Task: estimate the DFT (r2SCAN) result for an O atom (bonded to 1 In and 2 Ga; 3.10 Å from the defect) at an O vacancy (charge +2; the missing O was bonded to 2 In, 1 Ga and 1 Zn; nearest metals In at 2.3 Å, In at 2.3 Å, Zn at 2.5 Å, Ga at 2.9 Å and Ga at 3.2 Å) in amorphous InGaZnO4 (remark: such values missed their lab check; a learned potential made the glass).
Answer: ¹⁷O C_Q 4.27 MHz and EFG tensor asymmetry 0.74